Calculated properties

4H-silicon carbide (P6_3mc), vanadium atom occupying a Si lattice site complexed with a Mg atom occupying a Si lattice site, 4H polytype, charge +1, spin 1, on the hexagonal site of Si and the quasi-cubic site of Si, about Cs symmetry, nucleus: C with 3 Si at 1.84 to 1.86 Å and 1 Mg at 2.13 Å, with the most spin, mean of 2 alike
functional: HSE
isotropic ¹³C hyperfine coupling a: 18.8 MHz
axial ¹³C hyperfine coupling b (A∥ = a + 2b): 21.7 MHz
net spin on the atom (in its Voronoi cell): 0.456 electrons
net s spin on the atom (in its PAW sphere): 0.013 electrons
net p spin on the atom (in its PAW sphere): 0.246 electrons